Calculated properties

- TiCo3Al2 in P4/mmm, (110) surface, 4.1 Å film: PBEsol specific surface energy 2.23 J/m2
- (110)-oriented Pt2TaMg surface in P4/mmm, film thickness 12.1 Å: HSE06 (remark: doubtful: it includes the strain energy of another functional's geometry) specific surface energy 2.08 J/m2
- NbPt2 in Immm, (110) surface, 9.1 Å film: MACE-MPA-0 (machine-learned potential) specific surface energy 1.83 J/m2
- (11-20)-oriented Y3C surface in R-3m, film thickness 3.5 Å: PET-OMAD-S (machine-learned potential) specific surface energy 1.02 J/m2
- Ta6CrRu in I4/mmm, (100) surface, 4.5 Å film: PBEsol specific surface energy 2.85 J/m2
- (100)-oriented Al4FeSc2Ge2 surface in I4/mmm, film thickness 8.0 Å: PET-OMat-S (machine-learned potential) specific surface energy 1.36 J/m2
- (110)-oriented CuAg7 surface in P4/mmm, film thickness 6.1 Å: HSE06 (remark: doubtful: it includes the strain energy of another functional's geometry) specific surface energy 0.89 J/m2
- (100)-oriented HgLi2SiSe4 surface in I-42m, film thickness 14.3 Å: optB86b-vdW (remark: doubtful: it includes the strain energy of another functional's geometry) specific surface energy 0.58 J/m2
- (110)-oriented zircon-type scandium orthovanadate surface in I4_1/amd, film thickness 12.0 Å: BLYP (remark: doubtful: it includes the strain energy of another functional's geometry) specific surface energy 0.55 J/m2
- (110)-oriented wolframite-type scandium orthoniobate surface in P2/c, film thickness 7.3 Å: PBEsol specific surface energy 1.31 J/m2
- CaZnP in C2/m, (001) surface, 12.5 Å film: HSEsol (remark: doubtful: it includes the strain energy of another functional's geometry) specific surface energy 0.56 J/m2
- (11-20)-oriented MnTlSbI6 surface in P312, film thickness 11.3 Å: PBEsol specific surface energy 0.14 J/m2
- (010)-oriented Mo6W3Nb surface in P2_1/m, film thickness 8.9 Å: HSE12s (remark: doubtful: it includes the strain energy of another functional's geometry) specific surface energy 3.44 J/m2
- (11-20)-oriented Ni3Si4 surface in R-3m, film thickness 5.4 Å: PBEsol specific surface energy 1.82 J/m2
- Sr4Ca3Zn2 in C2/m, (010) surface, 4.2 Å film: WC (remark: doubtful: it includes the strain energy of another functional's geometry) specific surface energy 0.70 J/m2
- (10-11)-oriented Co4Fe surface in P-3m1, film thickness 8.5 Å: HSE06 (remark: doubtful: it includes the strain energy of another functional's geometry) specific surface energy 1.71 J/m2